First-principles data

Within DFT-r2SCAN, tetragonal Ca2ScAgO4 (P4/mmm, No. 123) is found to have a volume per atom of 16.2 A^3/atom.